amorphous In-Zn oxide (In:Zn = 5:1), O atom (neighbours In at 2.17 Å (which has 6 O), In at 2.19 Å (5 O), In at 2.25 Å (5 O), In at 2.41 Å (6 O); 1.79 Å from the defect) at an O vacancy (charge +2; the missing O was bonded to 4 In; nearest metals In at 2.1 Å, In at 2.2 Å, In at 2.3 Å, In at 2.3 Å and In at 3.4 Å), 1 eV broadening, energy scale calibrated to ZnO's measured peak
functional: LAK with a full core hole on r2SCAN geometries
remark: such values missed their lab check; a learned potential made the glass; includes a lasting rearrangement of the glass
O K-edge XANES onset energy at σ = 0.25 Mb: 531.28 eV
centroid energy of the O K-edge absorption spectrum between 528 and 548 eV: 537.65 eV
O K-edge XAS peak position (1st of 2 peaks): 533.0 eV
energy of the 2nd of 2 peaks in the O K-edge XANES: 537.2 eV

O vacancy near the HfO2/Ga-terminated GaAs(001) interface, 0.4 Å into the amorphous HfO2 from interface 2, the lower cation-terminated (001) face of GaAs against HfO2, at a site bonded to 2 Ga + 1 Hf, Fermi level at the VBM of GaAs, against O2 molecules
functional: HSE
remark: one site in one model; not checked against measurements
defect formation energy in charge state +1: 4.19 eV
defect formation energy in charge state 0: 3.97 eV
defect formation energy in charge state -1: 5.75 eV
defect formation energy in charge state -2: 7.36 eV

α-AlF3(01-12) at its sixfold site, ligand transfer F* + B(CH3)3 → CH3* + BF(CH3)2, which hands CH3 to a top Al atom (originally bonded to 6 F), 1.92 nm² cell
functional: ωB97M-V//r2SCAN+rVV10
remark: r2SCAN+rVV10 missed its lab check on barriers; a higher saddle may lie on the way; a more strongly bound state lies off this path; the saddle may be that of another motion
effective barrier including desorption, defined as the largest rise from any state to a later state: 1.31 eV

hexagonal Si (space group P63/mmc), hexagonal-diamond structure, in shear on (0001) along [2-1-10], other stresses relaxed
functional: RPBE
remark: not checked against measurements
engineering shear strain γm corresponding to the stress maximum: 24.5 %

rutile SnO2 (space group P42/mnm), Nb_Sn–Zn_Sn, charge +1, spin 1, about C1 symmetry, nucleus: Sn with 6 O at 2.01 to 2.17 Å, 2.17 Å from the atom with the most spin, mean of 2 alike
functional: DD-PBE0 on HSE06 geometries
remark: the isotropic part lacks core polarization
isotropic component of the tin-119 hyperfine tensor: 68.9 MHz
A_dip(¹¹⁹Sn) (A∥ = A_iso + 2A_dip): 2.89 MHz

1T-PtS2 monolayer, free-standing, with adjacent upper-face and lower-face S vacancies at minimum separation and one Cs atom
functional: rev-vdW-DF2 on r2SCAN+rVV10 geometries
remark: the same calculation in r2SCAN+rVV10 missed its lab check; the empty opening is metastable
binding strength at the deepest site, measured from the isolated atom (positive if bound): 3.28 eV
penetration transition-state energy vs. free atom: 1.59 eV
most favourable site energy, adatom on the perfect sheet taken as zero: -1.10 eV
energy difference between the penetration transition state and an adatom on the pristine sheet, positive if the transition state is higher: 3.76 eV

the aqueous oxidation of the Si-As bond of SiH2(OH)-AsH2 (a cluster model of arsenic-doped silicon) by H2SO5, 3 further explicit waters, etchant at 1 mol/L, its parts already together, multistep oxidation
functional: ωB97M-V/SMD//B3LYP-D4
remark: this method missed its lab check
electronic energy of the reactant complex relative to the isolated reactants: -35.6 kJ/mol
electronic energy of the first transition state relative to the separated reactants (As-O forms and O-O breaks): 39.1 kJ/mol
electronic energy of the intermediate relative to the separated reactants (with the bond whole after the oxidant has split): -324.1 kJ/mol
electronic energy of the second transition state relative to the separated reactants (Si-O forms and Si-As breaks): -319.3 kJ/mol
E_elec(PC) rel. to isolated reactants: -444.5 kJ/mol

the reaction HCOOH* → HCO* + OH* on Ru(0001) precovered with 1.9 chd per nm², 1.59 nm² cell, chd: 1,3-cyclohexadiene
functional: harmonic transition-state theory on rev-vdW-DF2
remark: this method missed its lab check on clean surfaces' barriers; any barrier to entering the layer is left out
log10 of the probability of reaction per impinging gas molecule at 300 °C, provided the layer does not block it: -0.2

ordered Hf0.5Zr0.5O2 (space group Pc), Al_Zr–F_O, atomically ordered alloy, global-minimum geometry for each charge state q
functional: DD-r2SCAN
remark: the supercell may bias an open shell's anisotropy; not checked against measurements
gradient of formation energy against tensile biaxial strain, (001) plane, charge -1, p-type limit (EF at VBM): 25 meV/%
formation energy strain slope, uniaxial tension ∥ [100], q = -1, EF − E_VBM = 0: 15 meV/%

vitreous InGaZnO4, one Ar atom, at the TS, bottleneck of one cell, d(center–nearest atom) = 1.95 Å in the unperturbed host, guest–host d_min = 2.51 Å for Ar···O
functional: r2SCAN+rVV10
remark: a learned potential made the glass; bonds of the glass change; the gas only turns or shifts at the saddle; the barrier is only a lower bound for its path; a lower path may be missing; the top is approximate, as no saddle converged
net atomic charge on Ar (Bader): -0.05 e
maximum atomic displacement of the glass: 0.80 Å
distortion energy of the glass matrix: 1.36 eV
residual strain energy after gas removal: 0.18 eV

parallel two-layer GaSe with the top layer sliding from BccB to CaaC over an AbbA bottom layer, under -2% biaxial strain, stacking listed bottom to top, anions in uppercase
functional: DFT-LDA
remark: not checked against measurements; the LDA lacks long-range dispersion
interlayer adhesion energy: 8.62 meV Å⁻²

nitrogen vacancy near the interface of (0001)-oriented GaN with Al2SiO5, 4.1-Å depth in GaN relative to interface 1, (0001) (Ga-polar) GaN face adjoining Al2SiO5, bonded to 4 Ga atoms
functional: TASK
remark: one site in one model; shallow levels aren't counted
thermodynamically stable charge state for EF at the GaN valence band maximum: 1 e
stable charge q at the GaN conduction-band edge Fermi level position: -1 e

gas-phase dissociation Cr(CO)4(NMe3)⁺ → Cr(CO)3(NMe3) + CO⁺
functional: ωB97M-V//ωB97X-D3(BJ)
remark: not checked against measurements; far from the other functionals; the double hybrid and the other functionals disagree; a ground state's spin is unsure
energy change on dissociation at 0 K: 9.20 eV

zirconium-doped wurtzite Al0.75Sc0.25N (6.25% of the cation sites) with 2.08% compensating cation vacancies, (0001) film, -2% biaxial strain, one Al32Sc12Zr3N48 SQS, lowest-barrier unconstrained switching path found, 48 f.u.
functional: r²SCAN
remark: not checked against measurements
polarization switching barrier: 67.6 meV per formula unit

the reactant complex of the gas-phase ligand exchange Mo(CH2CHCH2)Cp(CO)2 + AlH(CH3)2 → MoHCp(CO)2 + Al(CH2CHCH2)(CH3)2, singlet
functional: ωB97X-D3(BJ)
molar entropy at 298 K and 1 bar referenced to the isolated reactants: -171.6 J/(mol K)
O···Al separation in the additional bonding contact between the reactants: 2.08 Å
O-Al Mayer bond order (extra bond between the reactants): 0.34
net charge of the first reactant fragment from Hirshfeld population analysis: 0.26 e

wurtzite GaN (space group P63mc), Mn on Ga's site next to Sc on Ga's site, charge -1, spin 5/2, about Cs symmetry, nucleus: Ga with 4 N at 1.91 to 1.97 Å, 3.17 Å from the atom with the most spin
functional: DD-PBE0 on HSE06 geometries
remark: the isotropic part lacks core polarization
isotropic hf interaction constant a of ⁶⁹Ga: 8.22 MHz
⁶⁹Ga anisotropic hyperfine parameter b (A∥ = a + 2b): 0.61 MHz

amorphous HfO2 with 6.7 F atoms/nm², C atom (bonded to 3 H and Si; one of 2 alike) of intact adsorbed SiMe2(NMe2)2, 0.84 nm⁻² coverage
functional: PBEsol ΔSCF on r2SCAN+rVV10 geometries
remark: its lab check passed, but had no case like this; one small patch, and a learned potential made the glass; the surface is metastable, as it has a lower form
binding energy Eb of the carbon 1s level with respect to the vacuum level of the surface without adsorbates (calibrated to one measured line): 290.50 eV

SiH2Cl2 adsorbed on Si-terminated IrSi(011) (axes b < a < c) precovered with 4.4 PF3 per nm², lateral cell area: 1.57 nm²
functional: RPBE//rev-vdW-DF2
remark: the same calculation in rev-vdW-DF2 missed its lab check on clean surfaces; an adsorbed state may be short-lived
adsorption energy difference from the bare surface (positive if weaker): -0.05 eV

Ge-doped GaP (F-43m, 6.25% of P sites substituted, 1.5×10²¹ cm⁻³), neutral dopants arranged periodically, fixed undoped r2SCAN cell, without spin-orbit interaction
functional: LAK on r2SCAN geometries
remark: the same calculation in HSE06 missed its lab check
theoretical host band gap change from the same number of free holes alone (jellium countercharge, no dopant atoms): 0.042 eV
conductivity effective mass of the undoped host with an equal hole concentration in jellium: 0.514 mₑ
unscreened Drude plasma frequency of the pure host with equivalent jellium-compensated hole doping: 2.03 eV

CdSe (space group F-43m), in shear on (111) along [1-10], other stresses relaxed
functional: GGA-PBEsol
remark: not checked against measurements
engineering shear strain γm corresponding to the stress maximum: 31.5 %

AlH3(N(CH3)3) adsorbed on Al-terminated Al3Ta(110) precovered with 5.7 I per nm², 1.4 nm² cell
functional: optB88-vdW//rev-vdW-DF2
remark: the same calculation in rev-vdW-DF2 missed its lab check on clean surfaces; the layer rearranges into a higher form than its reference, and a lower one may exist; an adsorbed state may be short-lived
adsorption energy, with more negative values meaning stronger binding: -1.70 eV

N2O* → N2* + O* on Ir(111) with 2.5 Me-amd per nm², 1.61 nm² cell, Me-amd: N,N'-dimethylacetamidinate
functional: rev-vdW-DF2
remark: this method missed its lab check on clean surfaces' barriers
activation energy from the adsorbed reactant: 0.04 eV
reverse activation energy relative to the separately adsorbed products: 1.89 eV
apparent activation energy relative to the gas-phase reactant: -1.02 eV

rutile TiO2 (space group P42/mnm), Mg on Ti's site next to Mg on Ti's site, charge -1, spin 1/2, about C1 symmetry, nucleus: O with 3 Ti at 1.90 to 2.01 Å, 2.53 Å from the atom with the most spin
functional: r2SCAN on HSE06 geometries
remark: this charge is never the stable one; the sign means little, as η is near 1
¹⁷O quadrupole coupling constant: 1.51 MHz

interstitial Nb in amorphous Ru46W28N26, inserted into the largest voids, then relaxed, average over sites
functional: r²SCAN
remark: this method missed its lab check; a learned potential made the glass; the glass settled further at some sites; single hops understate the barrier to diffusion
lowest barrier for a single hop: 1.29 eV

wurtzite AlN, Na_Al, charge 0, spin 1, about Cs symmetry, nucleus: N with 3 Al at 1.82 to 1.84 Å and 1 Na at 2.20 Å, 3.55 Å from the atom with the most spin
functional: r2SCAN on HSE06 geometries
remark: in a test radical the isotropic part was over 25% off the all-electron value
¹⁴N isotropic hyperfine coupling constant: 2.50 MHz
nitrogen-14 anisotropic hyperfine parameter (A∥ − a)/2: 2.29 MHz

Ni(dmap)2 → SiH3Cl thermal ALD cycle for NiSi on (010) NiSi terminated by both Ni and Si (axes b < a < c), doses: 10 Pa for 2 s then 100 Pa for 10 s, with 5 s purges, dmap: 1-dimethylamino-2-propoxide
functional: a mean-field microkinetic model on r2SCAN+rVV10//rev-vdW-DF2 (worse than guessing on published processes)
remark: this model missed its lab check; growth from the precursor alone may be false; the precursor already loosens a ligand as it lands; the model has no sink for the precursor's carbon, so any that stays limits growth; some by-products' volatility is assumed; saturation is unsure, as dense layers rebuild the surface; self-limited growth, off the film's composition, with solid SiO2 favoured; the amount may depend on the film's assumed reach
net growth per cycle (GPC) of Ni at 100 °C: 10 atoms/nm²
net growth per cycle (GPC) of Si at 100 °C: 7.1 atoms/nm²

orthorhombic Ni2Si (space group Pnma), freestanding [100]-oriented nanowire, 0.64 nm in diameter,, 15 atoms per unit cell, composition Ni10Si5
functional: RPBE on rescaled r2SCAN geometries
remark: partly reconstructed from the ideal cut; functionals differ widely on its moments
maximum atomic magnetic moment: 0.23 μB
minimum atomic magnetic moment m_min (negative when opposite to the largest moment): 0.00 μB
sum of local magnetic moments per 15-atom cell: 0.47 μB

cubic MgO (space group Fm-3m), Ga_Mg–Ga_Mg, charge -1, spin 1/2, about C2h symmetry, nucleus: O with 4 Mg at 1.90 to 2.12 Å and 1 Ga at 2.13 Å, 2.13 Å from the atom with the most spin, mean of 2 alike
functional: r2SCAN on HSE06 geometries
remark: this charge is never the stable one
¹⁷O quadrupole coupling constant: 2.74 MHz
Voronoi spin population of the atom: 0.040 electrons

rutile TiO2 supercell (16 formula units) with 1 Be and 2 Sb substituting for Ti atoms, stress-free P1 cell, most stable atomic arrangement found, axes from the ideal rutile unit cell (a ≤ b)
functional: r2SCAN+rVV10
remark: not checked against measurements; the rutile cell is partly reconstructed; the rutile cell can't hold a distortion that may lower it
length of lattice vector a: 4.595 Å
b-axis lattice constant: 4.640 Å
lattice parameter c: 2.959 Å
volume per f.u.: 31.54 Å³
largest departure of a unit-cell angle from 90°: 0.1 °

TiTaN2 (space group I41/amd), F migration by the interstitial mechanism, in the fastest direction, nearly isotropic, under 1 bar each of HF and H2, as if the solution stayed dilute and no compound formed
functional: RPBE + harmonic transition-state theory on rescaled r2SCAN geometries and vibrations
remark: not checked against measurements; the real crystal is probably full of vacancies, unlike this ideal one
log₁₀[Φ/(atoms m⁻¹ s⁻¹)] at 100 °C: -55.3
log₁₀[Φ/(atoms m⁻¹ s⁻¹)] at 400 °C: -22.7
log₁₀[Φ/(atoms m⁻¹ s⁻¹)] at 800 °C: -7.5

Cu on Ga's site near the interface of amorphous Al2O3 on amorphous InGaZnO4, 0.5 Å into the amorphous InGaZnO4 from interface 2, at a site bonded to 5 O
functional: HSE
remark: one site in one model; includes rebonding
Franck–Condon (vertical) transition level from charge 0 to -1, above Ev of a-InGaZnO4: 2.57 eV
reorganization energy in the final charge state, q = 0 → -1: 1.27 eV
Franck–Condon (vertical) transition level from charge -1 to 0, above Ev of a-InGaZnO4: 0.22 eV
reorganization energy in the final charge state, q = -1 → 0: 1.08 eV
mass-weighted distortion ΔQ (0/-1): 7.7 amu^½ Å

O vacancy with added H and F near the interface of SiO2 on the polar faces of 4H-SiC, a-SiO2, 0.9 Å from interface 1 with the Si-terminated (0001) face of 4H-SiC
functional: HSE
remark: one site in one model; not checked against measurements
binding energy of H and F relative to the free atoms (positive = bound), charge +2 in initial and final configurations: 8.59 eV
binding energy of H and F relative to the free atoms (positive = bound), charge +1 in initial and final configurations: 7.23 eV
binding energy (positive if bound) relative to a free H atom and a free F atom (Fermi level at the VBM of 4H-SiC): 8.59 eV